DFT results

At the TM level, Si substituting for Ga (11-fold site) in Mg7Ga4 in P-6m2 (1 in 12) shows a density of states N(E) averaged over approximately E_F ± 0.4 eV of 0.313 states/eV per atom. At the r2SCAN+D3(BJ) level, a Pb_{Pt} center in 1T-PtSe2 (1 in 9) shows a density of states N(E) averaged over approximately E_F ± 0.4 eV of 0.124 states/eV per atom. At the DFT (PBEsol) level, TaMo3Ge4Si4 in Pm shows a density of states N(E) averaged over approximately E_F ± 0.4 eV of 0.210 states/eV per atom, a G_VRH of 136.4 GPa, a Hill-averaged Young's modulus of 328.5 GPa and a Voigt-Reuss-Hill Poisson ratio ν_VRH of 0.204. At the DFT (PBEsol) level, a neutral Ta-on-W antisite (site 1 of 2) in TaNb3W2C3 in P3m1 (36-atom cell) shows a density of states N(E) averaged over approximately E_F ± 0.4 eV of 0.391 states/eV per atom. At the BEEF-vdW level, ordered Sc8Se0.5S0.5 in P-62m shows a density of states N(E) averaged over approximately E_F ± 0.4 eV of 1.214 states/eV per atom. At the DFT (r2SCAN) level, a neutral Sr vacancy in Ba8Sr2Ca in P-1 (33-atom cell) shows a density of states N(E) averaged over approximately E_F ± 0.4 eV of 1.523 states/eV per atom. At the HISS level, a La_{i}⁰ center in La2Au3Al4Ge in P-4m2 (30-atom cell) shows a density of states N(E) averaged over approximately E_F ± 0.4 eV of 0.265 states/eV per atom. At the DFT (LDA) level, Zr2Ir3In2 in R-3m shows a density of states N(E) averaged over approximately E_F ± 0.4 eV of 0.369 states/eV per atom. According to DFT (r2SCAN), Ge substituting for In in CaYAgIn in F-43m (1 in 8) has a density of states N(E) averaged over approximately E_F ± 0.4 eV of 0.456 states/eV per atom. According to HISS, a Nb_{Zr} center in ZrVB4 in P6/mmm (1 in 4) has a density of states N(E) averaged over approximately E_F ± 0.4 eV of 0.271 states/eV per atom. At the DFT (PBEsol) level, a Ga_{Ge} center in TaMn2Ge in P4/mmm (25% Ga) shows a density of states N(E) averaged over approximately E_F ± 0.4 eV of 0.785 states/eV per atom, a spin polarisation of the electronic states near the Fermi level of -54.97 %, a total spin moment m_s of the cell of 4.842 Bohr magnetons and a largest atomic spin magnetic moment of 0.717 Bohr magnetons. According to hybrid DFT (HSE06), a neutral Zr vacancy in ZrNiInSe3 in Cmcm (36-atom cell) has a density of states N(E) averaged over approximately E_F ± 0.4 eV of 0.416 states/eV per atom. According to optB88-vdW, TiCuAl4 in I4/mmm has a density of states N(E) averaged over approximately E_F ± 0.4 eV of 0.789 states/eV per atom. According to HSE12s, Ag5In in R3m (remark: doubtful) has a density of states N(E) averaged over approximately E_F ± 0.4 eV of 0.218 states/eV per atom. According to hybrid DFT (HSE06), Zn substituting for Co in La3Co2Sn7 in P2/m (1 in 4) has a density of states N(E) averaged over approximately E_F ± 0.4 eV of 0.361 states/eV per atom. At the r2SCAN+SOC level, Ba3Cu6Si2Ge in C2/m shows a density of states N(E) averaged over approximately E_F ± 0.4 eV of 0.390 states/eV per atom.